First-principles data

DFT-r2SCAN gives a neutral missing Cu atom (16-fold site) in LuCu5 intermetallic [F-43m, cubic] (24-atom supercell, Lu-rich conditions) a formation enthalpy of 1.0 eV.

r²SCAN+rVV10 predicts that neutral interstitial F in ordered Sn0.1Si0.4Ge0.5 [I-4m2, tetragonal] (30-atom supercell, referenced to the pure elements) has a formation enthalpy of -1.9 eV.

DFT-PBEsol predicts that a neutral missing Tl atom in TlBiSe2 (thallium bismuth selenide) [R-3m, rhombohedral] (28-atom supercell, referenced to the pure elements) (remark: doubtful) has a formation enthalpy of 1.0 eV.

DFT-PBEsol predicts that a neutral Mo antisite on the W site in TaWMo2N4 (tantalum tungsten molybdenum nitride) [P3m1, trigonal] (32-atom supercell, referenced to the pure elements) has a formation enthalpy of -0.3 eV.

DFT-r2SCAN predicts that a neutral Ti antisite on the Ge site (site 3 of 3) in ordered TiGe0.75Si1.25 [C2, monoclinic] (36-atom supercell, referenced to the pure elements) has a formation enthalpy of 0.3 eV.

DFT-r2SCAN gives a neutral N-on-C antisite in Nb3CN2 [Amm2] (30-atom cell, from the pure elements) a formation enthalpy of -2.2 eV.

DFT-PBE predicts that a neutral Co antisite on the Ti site in Ti4Co7Ge6 (titanium cobalt germanide) [Im-3m, cubic] (34-atom supercell, referenced to the pure elements) has a formation enthalpy of 2.2 eV.

MACE-MPA-0 (machine-learned potential) gives a neutral missing Hf atom in SrHfSb2 (strontium hafnium antimonide) [R-3m, rhombohedral] (28-atom supercell, referenced to the pure elements) a formation enthalpy of 2.8 eV.

DFT-PBE predicts that a neutral V vacancy in Nb2VN3 [P-6m2] (24-atom cell, from the pure elements) has a formation enthalpy of 4.0 eV.

DFT (LDA) gives a neutral Al antisite on the Sc site (site 2 of 2) in ordered Sc0.75Al0.25N [Pmmm, orthorhombic] (biaxial ε∥ = +0.75% in (100) ({110} in cubic indices), 32 atoms/cell, μi from the pure elements) (remark: doubtful: it includes the strain energy of another functional's geometry) a formation enthalpy of 2.4 eV.

optB86b-vdW predicts that a neutral missing Zr atom in rocksalt ZrC [Fm-3m, cubic] (32-atom supercell, C-rich conditions) (remark: doubtful: it includes the strain energy of another functional's geometry) has a formation enthalpy of 7.3 eV.

DFT-PBE predicts that a neutral missing Ta atom in HfTaTe4 (hafnium tantalum telluride) [P-3m1, trigonal] (24-atom supercell, referenced to the pure elements) (remark: doubtful: it includes the strain energy of another functional's geometry) has a formation enthalpy of 1.5 eV.

RPBE gives a neutral missing Ni atom (site 1 of 2) in SbNi2AlO6 [R3, rhombohedral] (40-atom supercell, referenced to the pure elements) (remark: doubtful: it includes the strain energy of another functional's geometry) a formation enthalpy of 0.9 eV.

PET-OMat-S+D3(BJ) (machine-learned potential) gives a neutral In antisite on the As site in Al2InP2As [P3m1, trigonal] (54-atom supercell, referenced to the pure elements) a formation enthalpy of 3.2 eV.

r²SCAN+D3(BJ) gives a neutral missing S atom (site 3 of 4) in PtZr3S4Te4 [Pm, monoclinic] (24-atom supercell, referenced to the pure elements) a formation enthalpy of 4.2 eV.

DFT (LDA) predicts that a neutral missing Ga atom in YTi2Ga4 intermetallic [I4/mmm, tetragonal] (28-atom supercell, referenced to the pure elements) has a formation enthalpy of 2.3 eV.

MACE-MPA-0 (machine-learned potential) gives a neutral missing Ti atom in rhombohedral TiBaO3 (in-plane strain: +1.2% biaxial, plane: (0001), cell size: 35 atoms, μi = μi(pure element)) a formation enthalpy of 13.1 eV.

PW91 predicts that a neutral missing Mo atom (site 1 of 2) in RuMo3Si8 (ruthenium molybdenum silicide) [Cmmm, orthorhombic] (24-atom supercell, referenced to the pure elements) (remark: doubtful: it includes the strain energy of another functional's geometry) has a formation enthalpy of 1.8 eV.

DFT (LDA) gives a neutral missing I atom in cubic TlI (32-atom supercell, I-rich conditions) a formation enthalpy of 2.5 eV.

DFT-r2SCAN predicts that a neutral missing In atom in ordered In0.5GaAl0.5O3 [R3, rhombohedral] (40-atom supercell, referenced to the pure elements) (remark: doubtful: it includes the strain energy of another functional's geometry) has a formation enthalpy of 8.5 eV.

SevenNet-0 (machine-learned potential) predicts that a neutral Li antisite on the Nb site in Li2NbBiO6 (lithium niobium bismuth oxide) [R3, rhombohedral] (40-atom supercell, referenced to the pure elements) has a formation enthalpy of 9.9 eV.

SevenNet-l3i5+D3(BJ) (machine-learned potential) predicts that neutral interstitial H in ordered In0.5Ga0.5Se [P-3m1, trigonal] (32-atom supercell, referenced to the pure elements) has a formation enthalpy of 0.5 eV.

PET-OMat-S+D3(BJ) (machine-learned potential) gives a neutral missing Mo atom (next to 3 Se and 3 Te) in ordered MoSe1.5Te0.5 [P3m1, trigonal] (24-atom supercell, referenced to the pure elements) a formation enthalpy of 3.5 eV.

DFT-PBEsol predicts that a neutral missing Te atom (site 4 of 5) in Ge2BiSbTe5 [Cm, monoclinic] (36-atom supercell, referenced to the pure elements) has a formation enthalpy of 1.5 eV.

MACE-MPA-0 (machine-learned potential) gives a neutral Sc vacancy in ScAlN2 [R3m] (28-atom cell, from the pure elements) a formation enthalpy of 8.2 eV.

RPBE gives a neutral missing C atom in YbC6 (ytterbium carbide) [P63/mmc, hexagonal] (56-atom supercell, C-rich conditions) (remark: doubtful: it includes the strain energy of another functional's geometry) a formation enthalpy of 3.6 eV.

PW91 predicts that a neutral missing As atom in In3P2As [I-4m2, tetragonal] (30-atom supercell, referenced to the pure elements) (remark: doubtful: it includes the strain energy of another functional's geometry) has a formation enthalpy of 1.8 eV.

DFT-r2SCAN predicts that a neutral missing Si atom (10-fold site) in ordered Hf0.5Ti0.5Si2 [F222, orthorhombic] (36-atom supercell, referenced to the pure elements) has a formation enthalpy of 2.3 eV.

DFT-PBEsol gives a neutral missing Sb atom (site 1 of 3) in ordered In0.75Ga0.25P0.25Sb0.75 [Pmm2, orthorhombic] (32-atom supercell, referenced to the pure elements) a formation enthalpy of 2.1 eV.

DFT-r2SCAN predicts that a neutral missing Zr atom in TaZrCu intermetallic [I4mm, tetragonal] (27-atom supercell, referenced to the pure elements) has a formation enthalpy of 2.1 eV.

SevenNet-l3i5 (machine-learned potential) predicts that a neutral As self-interstitial in InAs (indium arsenide) (32-atom supercell, As-rich conditions) has a formation enthalpy of 1.9 eV.

DFT (LDA) predicts that a neutral missing Mg atom in ordered Mg0.5Cd0.5S [R-3m, rhombohedral] (28-atom supercell, referenced to the pure elements) (remark: doubtful: it includes the strain energy of another functional's geometry) has a formation enthalpy of 5.0 eV.